{"compound": "Zr6PtCd", "space_group": "F4132", "system": "neutral Cd vacancy (VCd)", "method": "r²SCAN", "M_tot(with vacancy) − M_tot(pristine) [μ_B]": 0.00}
{"compound": "NaAgZnGeO4", "space_group": "I-4", "method": "r²SCAN", "mean atomic volume [Å^3/atom]": 13.3}
{"compound": "CsCu2VTe4", "space_group": "Pma2", "system": "neutral Cu vacancy (Vac_Cu)", "method": "r²SCAN", "M_tot(with vacancy) − M_tot(pristine) [μ_B]": 0.00}
{"compound": "BaNb2O3(PO4)2", "space_group": "R-3m", "method": "r²SCAN", "magnetization M [μ_B/atom]": 0.00}